Computed values

PBEsol predicts that LaScS2 [R3m] has a B0 of 93 GPa.

PBEsol gives Zr2TiAu [P4/mmm] a B0 of 125 GPa.

rVV10 gives orthorhombic Sc3InO4Cl2Br2 [#42] a B0 of 39 GPa.

PBEsol predicts that orthorhombic SrPtO3 [#63] has a B0 of 160 GPa.

PBEsol gives rhombohedral Rb5CuSbAs [#160] a B0 of 16 GPa.

PBEsol predicts that orthorhombic V4NiPd [#65] has a B0 of 214 GPa.

SevenNet-l3i5 (machine-learned potential) gives monoclinic ordered HfPtZn0.5Hg0.5 [#12] a B0 of 146 GPa.

PBEsol gives tetragonal YTi2InC [#123] a B0 of 124 GPa.

Stillinger-Weber (force field) predicts that Hg5S2Se3 [R3m] has a B0 of 58 GPa.

PET-MAD-S 1.6 (machine-learned potential) gives trigonal ordered La3CuSi0.5Ge0.5Se7 [#143] a B0 of 51 GPa.

r²SCAN predicts that rhombohedral PbLa2SnO6 [#146] has a B0 of 92 GPa.

PET-MAD-S 1.6 (machine-learned potential) gives hexagonal Hf4AuGaN2 [#187] a B0 of 158 GPa.

GFN1-xTB (tight binding) predicts that trigonal ordered ZrS0.5Se1.5 [#164] (remark: doubtful: it relaxed to a cell whose proportions differ from the given one's by over 8%) has a B0 of 40 GPa.

HSE06+D3(BJ) gives HfMoS3Te [P3m1] a B0 of 54 GPa.

PET-OMAD-S (machine-learned potential) predicts that monoclinic Sc6Bi2PS3 [#12] has a B0 of 86 GPa.

SevenNet-l3i5 (machine-learned potential) predicts that Ta3Nb2CN4 [P3m1] has a B0 of 333 GPa.